Task: estimate the scalar-relativistic LDA result for the Be–Mn pair (neutral atoms, isolated) (lowest-lying state found, unrestricted orbitals) (remark: unlike r2SCAN's).
Answer: number of excess majority-spin electrons at a distance of 1.8 Å 3

Task: estimate the PBEsol ΔSCF on r2SCAN+rVV10 geometries result for a surface Al atom (bonded to 6 O; 2.0 Å below the adsorbate-free surface's top heavy atom) beside reacted HCl (split into Cl (on Al) and H (on O)) on a-Al2O3 (7.2 OH/nm²) (surface coverage 0.90 nm⁻²) (remark: its lab check passed, but had no case like this; one small patch, and a learned potential made the glass; the surface is metastable, as it has a lower form; its calibration, in a metal, may not carry over; other products may be lower).
Answer: Al 2p3/2 core ionization energy (relative to the vacuum level of the surface with no adsorbate, calibrated using one experimental peak) 79.72 eV

Q: What does B2GP-PLYP-D3(BJ)//ωB97X-D3(BJ) give for electron-attachment-induced CHCl loss from gas-phase C2HCl3 giving CCl2⁻ (parent molecule: trichloroethylene) (remark: not checked against measurements; a ground state's spin is unsure)?
A: The thermochemical threshold at 0 K is 4.28 eV.

Task: estimate the r2SCAN+rVV10 on rescaled PBEsol geometries result for the type-B ledge (close-packed, with a triangular microfacet as its riser) on the (111)-oriented surface of CoSi2 (CaF2-type, no reconstruction, vicinal (331) with 7.6 Å wide terraces ending in a complete Si-Co-Si trilayer, step one trilayer high, lowest-energy edge (PBEsol, mid-range μ), stoichiometric, minimum edge CN = 6 on Co) (remark: this method missed its lab check).
Answer: ledge formation energy per edge repeat unit 655 meV and step energy per unit length 174.6 meV/Å

Task: estimate the ωB97M-V//ωB97X-D3(BJ) result for the gas-phase ion-pair formation e⁻ + BCl(OiPr) → B(OiPr)⁺ + Cl⁻ + e⁻ (remark: not checked against measurements).
Answer: thermochemical threshold at 0 K 8.09 eV

Task: estimate the scalar-relativistic r2SCAN result for the Y–Mo pair (neutral atoms, isolated) (energetically most favorable electronic state identified).
Answer: energy of the next electron configuration found above the lowest at 2 Å separation 0.79 eV and energy of the next electron configuration found above the lowest at 2.2 Å separation 0.61 eV

Q: What does r2SCAN give for an O atom (bonded to 3 In and 1 Ga; 3.02 Å from the defect) at an O vacancy (charge 0; the missing O was bonded to 2 In and 1 Zn; nearest metals In at 1.8 Å, In at 1.9 Å, Zn at 2.0 Å, Ga at 3.0 Å and Zn at 3.4 Å) in amorphous InGaZnO4 (cooled at 3 K/ps) (remark: such values missed their lab check; a learned potential made the glass)?
A: The C_Q (e²qQ/h) of ¹⁷O is 2.27 MHz and the electric-field-gradient (EFG) asymmetry η is 0.80.

Task: estimate the r2SCAN+rVV10 result for a surface O atom (bonded to H and Hf, and to Hf of the adsorbate; level with the adsorbate-free surface's top heavy atom; one of 2 alike) beside intact adsorbed HfI4 on amorphous HfO2 with 6.7 OH per nm² (coverage 0.84 per nm²) (remark: one small patch, and a learned potential made the glass).
Answer: d_O-H 0.97 Å, d_O-Hf 2.18 Å and oxygen–hafnium bond distance to the adsorbate 2.12 Å

Q: What does transition-state theory on rev-vdW-DF2//r2SCAN+rVV10 (no better than guessing on published processes) give for the initial uptake of RuO4 with no inhibitor on bare Ru(0001) versus amorphous Si3N4 with 4.3 F and 4.3 NH per nm² (precursor gas at 10 Pa) (remark: this method missed its lab check on sticking probabilities; first steps on ideal surfaces, not a film's selectivity; one patch of a glass that a learned potential made; the slab has a lower form; this approach missed its lab check on selectivity; uptake on Ru(0001) may be too high; uptake on fluorinated Si3N4 may be too high)?
A: The log10 of the uptake rate on Ru(0001) over that on fluorinated Si3N4 (150 °C) is 11.6, the log10 of the uptake rate on Ru(0001) over that on fluorinated Si3N4 (250 °C) is 10.2 and the log10 of the uptake rate on Ru(0001) over that on fluorinated Si3N4 (350 °C) is 9.9.

Q: What does r2SCAN-D4//ωB97X-D3(BJ) give for TaF4(C2H4)⁻ formation by electron attachment to gas-phase TaF5(C2H4) with loss of a neutral fluorine atom (remark: not checked against measurements)?
A: The thermochemical threshold at 0 K is 3.16 eV.

Task: estimate the a collision-limit estimate on ωB97M-V//PBE0-D3(BJ) result for the gas-phase reaction GeH3(NMe2) → GeH3 + NMe2 (remark: not checked against measurements).
Answer: log10 of an upper bound on the high-pressure rate constant in s⁻¹ at 200 °C -13.4, log10 of an upper bound on the high-pressure rate constant in s⁻¹ at 300 °C -7.9 and log10 of an upper bound on the high-pressure rate constant in s⁻¹ at 400 °C -4.0

Task: estimate the rev-vdW-DF2 result for the band of the antisymmetric C-H stretch of CH3 bonded to N (the lower in wavenumber of 2 such; 5 modes per cell) at the reacting site after the step O-H* + HfCp(NMe2)3 → O-Hf(C5H5)(NMe2)2* + HNMe2 on hydroxylated α-cristobalite SiO2(101) (single silanols, 4.9 OH/nm²) (computational cell 1.6 nm² in area) (remark: the product may have lower forms).
Answer: mean bond distance of the stretching bonds 1.108 Å

Task: estimate the ωB97M-V//ωB97X-D3(BJ) result for gaseous InMe2(OH2) (name: aquadimethylindium).
Answer: energy change on structural relaxation of the cation after vertical ionization -1.36 eV and E_anion(relaxed, weakly bound fragments) − E_anion(neutral geometry) -0.75 eV

Task: estimate the r2SCAN + transition-state theory with r2SCAN vibrations result for the homoepitaxial Cu adatom on fcc Cu(331) (ideal bulk termination) (remark: this method missed its lab check).
Answer: lg D_defect (D in cm²/s, 300 °C, ⊥ [-110]) -8.0, log10 of the mass-transport surface diffusion coefficient multiplied by layer thickness (δD, cm³/s) at 100 °C, ⊥ [-110] -24.1, log10 of the mass-transport surface diffusion coefficient multiplied by layer thickness (δD, cm³/s) at 300 °C, ⊥ [-110] -18.7 and log10 of the mass-transport surface diffusion coefficient multiplied by layer thickness (δD, cm³/s) at 400 °C, ⊥ [-110] -17.2

Task: estimate the r2SCAN+rVV10 result for the reaction B-N + H2 → B-H + H-N of one molecule with one B-N bond in amorphous SiBCN network in which 8% of the atoms are hydrogen (simulation cell Si28B24N54C8H10) (at one 1.44 Å bond picked for a low product, with the attacked B bonded to 2 N and 1 C, and the leaving N to 1 H and 2 B at angles of 104° and 114° to the bond) (remark: not checked against measurements; the glass is a bond-switching model; this glass's gap and easiest reactions may be those of defects).
Answer: initial-state energy (molecule next to the bond) referenced to the free gas and the bare glass 0.04 eV

Q: What does scalar-relativistic PBE0 give for the Ca–Ti pair (neutral atoms, isolated) (vs. E_cm, classical scattering on the repulsive part of V(r), lowest state found) (remark: not checked against measurements)?
A: The diffusion cross section at 100 eV is 3.35 Å², the diffusion cross section at 300 eV is 1.92 Å², the diffusion cross section at 1000 eV is 0.962 Å² and the diffusion cross section at 3000 eV is 0.443 Å².

Q: What does rev-vdW-DF2 with HSE06 band edges give for Cr on Sc's site in ScAl7N8 (space group Cm) (an ordered alloy, with the pure elements as reservoirs) (remark: not checked against measurements)?
A: The ΔH_f (E_F = E_VBM + E_g/2) is 2.70 eV and the thermodynamically stable charge state at E_F = E_VBM + E_g/2 is 1 e.

Task: estimate the PBEsol result for t-phase ZrO2 (P42/nmc) with 3.12% Zn (cation-site basis) and 1.56% compensating O vacancies (O-site basis) (epitaxial constraint: polar phase (111), biaxial strain -2%, orientation of lowest energy for this phase, 1 SQS, Zr31ZnO63) (remark: the same calculation in r2SCAN+rVV10 missed its lab check).
Answer: mean strain-clamped static permittivity, electronic plus ionic 46.0, static ε^S_33 in the film frame, fourfold axis at ~55° to the film normal 59.9, lowest principal clamped static permittivity ε^S 20.2, intermediate principal clamped static permittivity ε^S 42.0 and greatest principal value of the static relative permittivity tensor at zero strain change 75.7

Q: What does HSE06-D3(BJ)//r2SCAN+rVV10 give for the etch step *Ga + *OH + HI(g) → *Ga-I + H2O(g) (HI turning OH into H2O) on GaN (0001) face bearing H2O on one in four first-layer Ga atoms and OH on all the others (periodic surface cell, 1.05 nm² in area) (remark: not checked against measurements; the polar slab has an unscreened field; the surface is metastable, as it has a lower form)?
A: The overall reaction energy, separated reactants to separated products is -0.88 eV.

Q: What does r2SCAN give for a Zn atom (bonded to 3 O and 1 H; to 4 O without the defect; 1.72 Å from the defect) at interstitial H (charge -1; as H on metal; nearest metals Zn at 1.7 Å, Zn at 1.7 Å, Zn at 2.7 Å, In at 2.9 Å and Zn at 3.0 Å) in a-InGaZnO (In:Ga:Zn = 1:1:2) (remark: such values missed their lab check; a learned potential made the glass; usually not the lowest form at this charge; the sign means little, as η is near 1)?
A: The QCC C_Q for Zn-67 is -16.0 MHz and the electric-field-gradient (EFG) asymmetry η is 0.97.

Task: estimate the ωB97X-D3(BJ) result for gaseous BCl2(acac)⁺ (doublet, cation of: (acetylacetonato)dichloroborane).
Answer: center–ligand internuclear distance R(B–Cl) 1.880 Å, center–ligand internuclear distance R(B–O) 1.423 Å, θ(Cl–B–Cl) 85 deg, chlorine–boron–oxygen angle 113 deg and θ(O–B–O) 116 deg

Q: What does LAK on r2SCAN geometries give for an In atom (with a share of the trapped electrons; neighbours O at 2.10, 2.21 and 2.23 Å; nearest metal Zn at 2.60 Å; 4.26 Å from the defect) at interstitial H (charge -1; as a hydroxyl; nearest metals Zn at 2.3 Å, Zn at 2.3 Å, Zn at 2.6 Å, Zn at 2.7 Å and Zn at 2.9 Å) in amorphous In-Zn mixed oxide with a molar In-to-Zn ratio of 1:5 (remark: such values missed their lab check, which had only other elements; a learned potential made the glass; it may ionize in a larger cell; metals trap two of the electrons, and in HSE06 such forms are almost never as stable as charge +1)?
A: The ¹¹⁵In C_Q is -296 MHz and the electric-field-gradient (EFG) asymmetry η is 0.33.

Task: estimate the PBEsol ΔSCF on r2SCAN+rVV10 geometries result for a C atom (in C2H5; bonded to 3 H and C) of the adsorbed product of the step ZnEt2 → ZnEt* + Et* on bare Rh(111) slab (surface coverage 1.01 nm⁻²) (remark: not checked against measurements; the product may have lower forms).
Answer: C 1s binding energy shift relative to C bonded to 3 H and C in gas-phase diethylzinc, after adding the work function of the adsorbate-free surface -1.43 eV

Q: What does r2SCAN+rVV10 give for a single Sb adatom on bare TiN(100)?
A: The shortest adatom–N bond length at the global-minimum site is 2.13 Å, the adatom height at the lowest-energy site, relative to the outermost atom of the clean surface is 2.00 Å, the Bader charge at the lowest-energy site is -0.26 e and the adatom spin moment magnitude (Hirshfeld) at the preferred adsorption site is 0.00 Bohr magnetons.

Task: estimate the r2SCAN result for β-Ga2O3:S (C2/m) with [S] = 3.2×10²¹ cm⁻³ (5.56% of the O sites) (periodic array of neutral dopants, site beside 3 Ga (1 of them tetrahedral), at the undoped r2SCAN lattice, site symmetry m) (remark: not checked against measurements).
Answer: average S nearest-neighbor distance 2.223 Å, d_min(S–NN) 2.145 Å, max. S NN distance 2.262 Å, displacement Δr of S relative to the host lattice site 0.47 Å and mean radius R_1 of the replaced atom's first coordination shell in the dopant-free host 1.909 Å

Q: What does BEEF-vdW on rescaled rev-vdW-DF2 geometries give for a single Ni dopant replacing a host atom 4.6 Å under the Pt(111) surface (remark: the same calculation in rev-vdW-DF2 missed its lab check on pure metals; magnetic, but relaxed without spin)?
A: The ΔE_subst with ferromagnetic Ni(s) as source and Pt(s) as sink is -0.17 eV.

Q: What does HSE06 on r2SCAN geometries give for an In atom (bonded to 6 O; 3.33 Å from the defect) at interstitial H (charge +1; as a hydroxyl; nearest metals In at 2.4 Å, In at 2.4 Å, In at 2.8 Å, In at 2.9 Å and In at 3.3 Å) in a-In2O3 (remark: such values missed their lab check, which had only other elements; a learned potential made the glass)?
A: The ¹¹⁵In C_Q is 194 MHz.

Q: What does r2SCAN give for an In atom (neighbours O at 2.07, 2.12, 2.17 and 2.17 Å; nearest metal Zn at 3.09 Å; 1.96 Å from the defect) at an O vacancy (charge +1; the missing O was bonded to 4 In; nearest metals In at 1.9 Å, In at 2.0 Å, In at 2.5 Å, Zn at 2.9 Å and In at 3.0 Å) in amorphous In-Zn mixed oxide with a molar In-to-Zn ratio of 1:2 (remark: not checked against measurements; a learned potential made the glass; it may ionize in a larger cell; this method's Ga and In couplings were 30 to 70% too small in two measured radicals; the isotropic part lacks core polarization; this form is never the stable one in HSE06)?
A: The isotropic ¹¹⁵In HFCC is 704 MHz, the smallest-magnitude eigenvalue of the In-115 hyperfine matrix is 676 MHz, the principal ¹¹⁵In hyperfine coupling constant of intermediate magnitude is 682 MHz and the largest-magnitude eigenvalue of the In-115 hyperfine matrix is 753 MHz.

Task: estimate the DLPNO-CCSD(T)/CBS//B3LYP-D4 plus ωB97M-V/SMD solvation result for the aqueous cleavage of the Si-Cl bond of Si(SiH3)3-Cl (a cluster model of silicon after a halogen's etch) by NH3 (3 further explicit waters, etchant at 1 mol/L, associative path) (remark: this method missed its lab check; rough, as its top isn't a saddle).
Answer: Gibbs free energy barrier at 25 °C (largest rise from the reactants or any preceding minimum) 54.7 kJ/mol and log10 k (Eyring, per bond, k in s⁻¹, 25 °C, 1 M etchant) 3.2

Q: What does ωB97X-D3(BJ) give for gaseous IrI(CO)3 (name: tricarbonyliodoiridium)?
A: The vibrational zero-point energy is 0.716 eV, the lowest harmonic frequency is 40 cm^-1 and the maximum harmonic vibrational wavenumber is 2268 cm^-1.

Q: What does optB88-vdW//rev-vdW-DF2 give for the reaction Ru(chd)(CO)2* → Ru(CO)2* + chd* on Ru(10-15) (chd: 1,3-cyclohexadiene) (remark: the same calculation in rev-vdW-DF2 missed its lab check; the barrier may be far too high, as the path may not begin at the reactant's lowest pose)?
A: The E_TS − E_IS, with the adsorbed reactant as initial state is 0.99 eV.

Task: estimate the r2SCAN+rVV10 result for the reaction Mg(C5H5)2(g) → MgC5H5* + C5H5* (dissociative adsorption; MgC5H5 goes to the P atom and C5H5 to the Ga atom) at two bonded surface atoms (bare Ga and bare P) on clean GaP(110) (1.25 nm² cell) (remark: not checked against measurements).
Answer: energy of adsorption before reaction, with negative values for bound states -1.21 eV and E(product) − E(separated reactants) -0.64 eV